Computed values

orthorhombic Ca2 Mg1 Rh2 in Immm, No. 71 was studied in DFT (r2SCAN) (remark: metallic, and in good metals electrons carry most of the heat), where its B/G equals 2.30, its speed of longitudinal sound waves equals 4.71 km s⁻¹, its transverse sound velocity equals 2.47 km s⁻¹, its mean sound velocity vm equals 2.76 km s⁻¹, its Debye characteristic temperature equals 297 K and its minimal lattice thermal conductivity (k_min) equals 0.70 W/m-K.

Within DFT (r2SCAN), Cu2CdSiTeSe3 in Cm is found to have a B/G of 2.49, a speed of longitudinal sound waves of 4.18 km s⁻¹, a transverse sound velocity of 2.14 km s⁻¹, a mean sound velocity vm of 2.39 km s⁻¹, a Debye characteristic temperature of 248 K and a minimal lattice thermal conductivity (k_min) of 0.57 W/m-K.

Within r²SCAN+rVV10, orthorhombic Au1 O4 S1 in Pbca, No. 61 is found to have a B/G of 2.10, a speed of longitudinal sound waves of 2.70 km s⁻¹, a transverse sound velocity of 1.46 km s⁻¹, a mean sound velocity vm of 1.62 km s⁻¹, a Debye characteristic temperature of 199 K and a minimal lattice thermal conductivity (k_min) of 0.53 W/m-K.

Within DFT (r2SCAN), rhombohedral Co3 Ni3 Te8 in R-3m, No. 166 (remark: metallic, and in good metals electrons carry most of the heat) is found to have a B/G of 2.27, a speed of longitudinal sound waves of 4.29 km s⁻¹, a transverse sound velocity of 2.26 km s⁻¹, a mean sound velocity vm of 2.53 km s⁻¹, a Debye characteristic temperature of 272 K and a minimal lattice thermal conductivity (k_min) of 0.64 W/m-K.

monoclinic Cu11 Ga1 Y1 in C2/m, No. 12 was studied in DFT (r2SCAN) (remark: metallic, and in good metals electrons carry most of the heat), where its B/G equals 2.80, its speed of longitudinal sound waves equals 4.90 km s⁻¹, its transverse sound velocity equals 2.41 km s⁻¹, its mean sound velocity vm equals 2.71 km s⁻¹, its Debye characteristic temperature equals 342 K and its minimal lattice thermal conductivity (k_min) equals 0.97 W/m-K.

Within r²SCAN+rVV10, rhombohedral In1 Ir1 Se3 in R-3, No. 148 is found to have a B/G of 2.20, a speed of longitudinal sound waves of 3.45 km s⁻¹, a transverse sound velocity of 1.84 km s⁻¹, a mean sound velocity vm of 2.05 km s⁻¹, a Debye characteristic temperature of 211 K and a minimal lattice thermal conductivity (k_min) of 0.47 W/m-K.

Within r²SCAN+rVV10, Cs3Y2Br9 in R-3c is found to have a B/G of 2.06, a speed of longitudinal sound waves of 2.50 km s⁻¹, a transverse sound velocity of 1.36 km s⁻¹, a mean sound velocity vm of 1.51 km s⁻¹, a Debye characteristic temperature of 136 K and a minimal lattice thermal conductivity (k_min) of 0.27 W/m-K.

Within r²SCAN+rVV10, ScGeTe3 in P21/m (remark: metallic, and in good metals electrons carry most of the heat) is found to have a B/G of 2.93, a speed of longitudinal sound waves of 2.81 km s⁻¹, a transverse sound velocity of 1.36 km s⁻¹, a mean sound velocity vm of 1.53 km s⁻¹, a Debye characteristic temperature of 147 K and a minimal lattice thermal conductivity (k_min) of 0.32 W/m-K.

Within r²SCAN+rVV10, triclinic Bi1 Cl4 N3 S4 in P-1, No. 2 is found to have a B/G of 2.23, a speed of longitudinal sound waves of 2.80 km s⁻¹, a transverse sound velocity of 1.48 km s⁻¹, a mean sound velocity vm of 1.66 km s⁻¹, a Debye characteristic temperature of 172 K and a minimal lattice thermal conductivity (k_min) of 0.39 W/m-K.

tetragonal Ni1 Pt5 in P4/mmm, No. 123 was studied in DFT (r2SCAN) (remark: metallic, and in good metals electrons carry most of the heat), where its B/G equals 3.17, its speed of longitudinal sound waves equals 4.30 km s⁻¹, its transverse sound velocity equals 2.03 km s⁻¹, its mean sound velocity vm equals 2.28 km s⁻¹, its Debye characteristic temperature equals 278 K and its minimal lattice thermal conductivity (k_min) equals 0.78 W/m-K.

CaVNiAs2 in I-4m2 was studied in DFT (r2SCAN) (remark: metallic, and in good metals electrons carry most of the heat), where its B/G equals 2.85, its speed of longitudinal sound waves equals 4.42 km s⁻¹, its transverse sound velocity equals 2.16 km s⁻¹, its mean sound velocity vm equals 2.43 km s⁻¹, its Debye characteristic temperature equals 274 K and its minimal lattice thermal conductivity (k_min) equals 0.70 W/m-K.

Within DFT (r2SCAN), tetragonal In2 Ni9 Sm1 in P4/mbm, No. 127 (remark: metallic, and in good metals electrons carry most of the heat) is found to have a B/G of 2.25, a speed of longitudinal sound waves of 5.14 km s⁻¹, a transverse sound velocity of 2.72 km s⁻¹, a mean sound velocity vm of 3.04 km s⁻¹, a Debye characteristic temperature of 380 K and a minimal lattice thermal conductivity (k_min) of 1.0 W/m-K.

tetragonal Ba6 S14 Zn6 Zr1 in I4/mcm, No. 140 was studied in r²SCAN+rVV10, where its B/G equals 1.84, its speed of longitudinal sound waves equals 4.59 km s⁻¹, its transverse sound velocity equals 2.58 km s⁻¹, its mean sound velocity vm equals 2.87 km s⁻¹, its Debye characteristic temperature equals 295 K and its minimal lattice thermal conductivity (k_min) equals 0.65 W/m-K.

Within DFT (r2SCAN), orthorhombic Ba1 Cr1 Cu1 S3 in Cmcm, No. 63 is found to have a B/G of 1.72, a speed of longitudinal sound waves of 5.03 km s⁻¹, a transverse sound velocity of 2.88 km s⁻¹, a mean sound velocity vm of 3.20 km s⁻¹, a Debye characteristic temperature of 350 K and a minimal lattice thermal conductivity (k_min) of 0.81 W/m-K.

Within DFT (r2SCAN), ScPdPtCu in I-4m2 (remark: metallic, and in good metals electrons carry most of the heat) is found to have a B/G of 2.67, a speed of longitudinal sound waves of 4.67 km s⁻¹, a transverse sound velocity of 2.34 km s⁻¹, a mean sound velocity vm of 2.62 km s⁻¹, a Debye characteristic temperature of 315 K and a minimal lattice thermal conductivity (k_min) of 0.85 W/m-K.

monoclinic Cs3 O3 P1 S1 in P21/m, No. 11 was studied in DFT (r2SCAN), where its B/G equals 1.99, its speed of longitudinal sound waves equals 3.20 km s⁻¹, its transverse sound velocity equals 1.76 km s⁻¹, its mean sound velocity vm equals 1.96 km s⁻¹, its Debye characteristic temperature equals 200 K and its minimal lattice thermal conductivity (k_min) equals 0.44 W/m-K.

Sc2Ir3Ge in R-3m was studied in DFT (r2SCAN) (remark: metallic, and in good metals electrons carry most of the heat), where its B/G equals 2.40, its speed of longitudinal sound waves equals 5.05 km s⁻¹, its transverse sound velocity equals 2.61 km s⁻¹, its mean sound velocity vm equals 2.92 km s⁻¹, its Debye characteristic temperature equals 343 K and its minimal lattice thermal conductivity (k_min) equals 0.89 W/m-K.

cubic Er1 O6 Re1 Sr2 in Fm-3m, No. 225 was studied in DFT (r2SCAN), where its B/G equals 2.45, its speed of longitudinal sound waves equals 5.81 km s⁻¹, its transverse sound velocity equals 2.99 km s⁻¹, its mean sound velocity vm equals 3.35 km s⁻¹, its Debye characteristic temperature equals 414 K and its minimal lattice thermal conductivity (k_min) equals 1.1 W/m-K.

Within DFT (r2SCAN), orthorhombic As1 Ni2 Sn1 in Pmmn, No. 59 (remark: metallic, and in good metals electrons carry most of the heat) is found to have a B/G of 2.63, a speed of longitudinal sound waves of 4.97 km s⁻¹, a transverse sound velocity of 2.50 km s⁻¹, a mean sound velocity vm of 2.80 km s⁻¹, a Debye characteristic temperature of 335 K and a minimal lattice thermal conductivity (k_min) of 0.90 W/m-K.

rhombohedral B2 Mn1 O6 Si1 in R-3, No. 148 was studied in r²SCAN+U, where its B/G equals 1.89, its speed of longitudinal sound waves equals 8.93 km s⁻¹, its transverse sound velocity equals 4.97 km s⁻¹, its mean sound velocity vm equals 5.54 km s⁻¹, its Debye characteristic temperature equals 803 K and its minimal lattice thermal conductivity (k_min) equals 2.5 W/m-K.

orthorhombic C1 Y3 in Immm, No. 71 was studied in r²SCAN+rVV10 (remark: metallic, and in good metals electrons carry most of the heat), where its B/G equals 1.52, its speed of longitudinal sound waves equals 4.95 km s⁻¹, its transverse sound velocity equals 2.93 km s⁻¹, its mean sound velocity vm equals 3.25 km s⁻¹, its Debye characteristic temperature equals 327 K and its minimal lattice thermal conductivity (k_min) equals 0.69 W/m-K.

Within DFT (r2SCAN), YRhIrSi2 in I-4m2 (remark: metallic, and in good metals electrons carry most of the heat) is found to have a B/G of 1.66, a speed of longitudinal sound waves of 5.95 km s⁻¹, a transverse sound velocity of 3.44 km s⁻¹, a mean sound velocity vm of 3.82 km s⁻¹, a Debye characteristic temperature of 449 K and a minimal lattice thermal conductivity (k_min) of 1.1 W/m-K.

monoclinic Ag1 Sb1 Te1 in C2/m, No. 12 was studied in r²SCAN+rVV10, where its B/G equals 3.52, its speed of longitudinal sound waves equals 3.12 km s⁻¹, its transverse sound velocity equals 1.42 km s⁻¹, its mean sound velocity vm equals 1.60 km s⁻¹, its Debye characteristic temperature equals 159 K and its minimal lattice thermal conductivity (k_min) equals 0.37 W/m-K.

orthorhombic Co1 Cr1 P2 in Pmn21, No. 31 was studied in DFT (r2SCAN) (remark: metallic, and in good metals electrons carry most of the heat), where its B/G equals 1.45, its speed of longitudinal sound waves equals 7.10 km s⁻¹, its transverse sound velocity equals 4.26 km s⁻¹, its mean sound velocity vm equals 4.71 km s⁻¹, its Debye characteristic temperature equals 606 K and its minimal lattice thermal conductivity (k_min) equals 1.6 W/m-K.

Within DFT (r2SCAN), hexagonal F14 Mg3 Sr4 in P-62m, No. 189 is found to have a B/G of 2.14, a speed of longitudinal sound waves of 5.58 km s⁻¹, a transverse sound velocity of 2.99 km s⁻¹, a mean sound velocity vm of 3.34 km s⁻¹, a Debye characteristic temperature of 421 K and a minimal lattice thermal conductivity (k_min) of 1.2 W/m-K.

LaAg6In6 in Immm was studied in DFT (r2SCAN) (remark: metallic, and in good metals electrons carry most of the heat), where its B/G equals 2.07, its speed of longitudinal sound waves equals 3.80 km s⁻¹, its transverse sound velocity equals 2.06 km s⁻¹, its mean sound velocity vm equals 2.30 km s⁻¹, its Debye characteristic temperature equals 247 K and its minimal lattice thermal conductivity (k_min) equals 0.57 W/m-K.

Within r²SCAN+rVV10, orthorhombic La2 S1 Te2 in Ibam, No. 72 is found to have a B/G of 2.65, a speed of longitudinal sound waves of 3.75 km s⁻¹, a transverse sound velocity of 1.88 km s⁻¹, a mean sound velocity vm of 2.11 km s⁻¹, a Debye characteristic temperature of 195 K and a minimal lattice thermal conductivity (k_min) of 0.40 W/m-K.

Within DFT (r2SCAN), Sc6CO2N2 in C2/m (remark: metallic, and in good metals electrons carry most of the heat) is found to have a B/G of 1.38, a speed of longitudinal sound waves of 8.81 km s⁻¹, a transverse sound velocity of 5.35 km s⁻¹, a mean sound velocity vm of 5.91 km s⁻¹, a Debye characteristic temperature of 755 K and a minimal lattice thermal conductivity (k_min) of 2.0 W/m-K.

Within DFT (r2SCAN), orthorhombic Au4 Ba3 in Immm, No. 71 (remark: metallic, and in good metals electrons carry most of the heat) is found to have a B/G of 2.39, a speed of longitudinal sound waves of 2.56 km s⁻¹, a transverse sound velocity of 1.33 km s⁻¹, a mean sound velocity vm of 1.49 km s⁻¹, a Debye characteristic temperature of 140 K and a minimal lattice thermal conductivity (k_min) of 0.29 W/m-K.

orthorhombic Cd2 Mg1 S3 in Imm2, No. 44 was studied in DFT (r2SCAN), where its B/G equals 3.28, its speed of longitudinal sound waves equals 4.65 km s⁻¹, its transverse sound velocity equals 2.16 km s⁻¹, its mean sound velocity vm equals 2.44 km s⁻¹, its Debye characteristic temperature equals 250 K and its minimal lattice thermal conductivity (k_min) equals 0.59 W/m-K.

Within DFT (r2SCAN), tetragonal Au1 C1 Co1 La2 in P4/mmm, No. 123 (remark: metallic, and in good metals electrons carry most of the heat) is found to have a B/G of 2.38, a speed of longitudinal sound waves of 4.11 km s⁻¹, a transverse sound velocity of 2.14 km s⁻¹, a mean sound velocity vm of 2.39 km s⁻¹, a Debye characteristic temperature of 257 K and a minimal lattice thermal conductivity (k_min) of 0.61 W/m-K.

LiAlS3O6Cl4 in Pnma was studied in r²SCAN+rVV10, where its B/G equals 2.39, its speed of longitudinal sound waves equals 3.08 km s⁻¹, its transverse sound velocity equals 1.60 km s⁻¹, its mean sound velocity vm equals 1.79 km s⁻¹, its Debye characteristic temperature equals 197 K and its minimal lattice thermal conductivity (k_min) equals 0.48 W/m-K.